Calculated properties

K4Zr3Se6 (space group R-3m, #166), compare: mixture | RPBE against the same mixture relaxed again | RPBE energy relative to the mixture of competing phases 144 meV per atom
Sc2NH2 (space group R-3m, #166) | vdW-DF-cx | atomic volume 12 A^3/atom